HSE06 gives a chromium dopant on a germanium site (CrGe) in GeSi3 (P-4m2) (atomically ordered alloy) a distance between Cr and its nearest neighbor Si in the 0 charge state of 2.43 Å, a Cr displacement from the ideal lattice site, charge state 0 of 0.05 Å, a distance between Cr and its nearest neighbor Si in the -1 charge state of 2.42 Å and a Cr displacement from the ideal lattice site, charge state -1 of 0.07 Å.